1. Mg3Ni2Ga in Fd-3m, germanium dopant on a gallium site, sublattice concentration 1/4: HSE06 electronic density of states near the Fermi level (within about 0.4 eV) 0.334 states/eV per atom
2. SbS in P-3m1, arsenic dopant on an antimony site (site 2 of 3), sublattice concentration 1/24: MACE-MPA-0+D3(BJ) (machine-learned potential) energy of substitution 0.52 eV